Simulation summary

crystal	space group	case	functional	remark	result
chromium tetraboride (001) surface	Pnnm, orthorhombic	5.7 Å film	HSE06	doubtful: it includes the strain energy of another functional's geometry	γ_surf 3.48 J/m^2
InNbTi2 (001) surface	Cmcm, orthorhombic	4.7 Å film	AM05	doubtful: it includes the strain energy of another functional's geometry	γ_surf 1.87 J/m^2
Au4Si	-	(110)-oriented film, about 8 Å thick, with Ag for the outermost Au	HISS+SOC	-	calculated band gap 0.00 eV
AlInBSb3	Cm, monoclinic	-	LDA	-	density of states N(E) averaged over approximately E_F ± 0.2 eV 0.033 states/eV per atom
Al3Nb2Hf4C3	C2/c, monoclinic	neutral carbon-on-aluminum antisite defect (site 1 of 2), 24-atom cell	AM05	-	density of states N(E) averaged over approximately E_F ± 0.4 eV 0.370 states/eV per atom
AlCoIr2 (11-20) surface	P3m1, trigonal	8.1 Å film	HSE06	-	net magnetization 0.52 μB/atom
CsSrF3	R-3c	neutral F vacancy, 30-atom cell	r²SCAN	-	mean outward relaxation of the nearest neighbours around the defect -0.011 angstrom; maximum host-atom displacement Δr_max 0.223 angstrom
ZnKB3O6	P-1, triclinic	neutral zinc self-interstitial, 44-atom cell, from the pure elements	r²SCAN	-	formation enthalpy 2.42 eV
PdCo2 (10-10) surface	P-62m, hexagonal	15.5 Å film	optPBE-vdW	-	net magnetization 1.29 μB/atom
RuAsSe (100) surface	P2_1/c, monoclinic	11.2 Å film	HISS	-	calculated band gap 0.88 eV
GeSiCSn	I2_12_12_1, orthorhombic	-	LC-ωPBE	-	calculated largest spacing between adjacent energy levels near the Fermi level 5.362 eV; calculated occupied-unoccupied gap 5.362 eV
SnGe2Se2Te (110) surface	Cmc2_1, orthorhombic	17.1 Å film	LDA	doubtful: it includes the strain energy of another functional's geometry	γ_surf 0.23 J/m^2
titanium disulphide	I4_1/amd, tetragonal	tellurium on the titanium site, 1 in 8	SevenNet-0+D3(BJ) (machine-learned potential)	-	ΔE_sub 4.12 eV
Sn3Pd4ScBa2	P-4m2, tetragonal	neutral scandium-on-palladium antisite defect (site 3 of 3), 30-atom cell, from the pure elements	r²SCAN	-	formation enthalpy 2.09 eV
ZnMgLi2N2 (11-20) surface	R3m, rhombohedral	3.5 Å film	r²SCAN	-	electron affinity χ 2.10 eV
SnTi8GeN4O2	Imm2, orthorhombic	-	LDA	-	density of states N(E) averaged over approximately E_F ± 0.4 eV 0.511 states/eV per atom
AuPd2Zr2	Cmcm, orthorhombic	-	PET-OMat-S (machine-learned potential)	without LO-TO splitting	highest Γ-point phonon frequency 194 1/cm
Cu6La2P3	P31m, trigonal	neutral lanthanum self-interstitial, 33-atom cell, from the pure elements	GGA-PBEsol	-	formation enthalpy 3.69 eV
strontium hexafluorogermanate (110) surface	Fm-3m, cubic	5.9 Å film	GGA-PBEsol	-	electron affinity χ 3.01 eV
SnZnSc (100) surface	Pnma, orthorhombic	13.3 Å film	r²SCAN	-	⟨d_NN⟩ 2.738 angstrom; slab thickness d between the centres of the outermost atoms 13.33 angstrom; minimum atomic pair distance r_min 2.637 angstrom
Al3Cu2NiZr3 (10-10) surface	P-62m, hexagonal	22.5 Å film	HISS	-	density of states N(E) averaged over approximately E_F ± 0.2 eV 0.308 states/eV per atom
Ni2SrF6	P-31m, trigonal	-	r2SCAN+rVV10	-	largest single-site spin moment (m_max) 1.760 μB
ordered Mg0.5Zn0.5O	P4/nmm, tetragonal	copper on the zinc site, 1 in 8	RS-DDH	-	calculated occupied-unoccupied gap 4.121 eV; total spin magnetic moment of the cell 1 μB; largest single-site spin moment (m_max) 0.760 μB
In3AuPd12	P4/mmm, tetragonal	lead on the indium site (site 2 of 2), 1 in 6	optB88-vdW	-	density of states N(E) averaged over approximately E_F ± 0.4 eV 0.802 states/eV per atom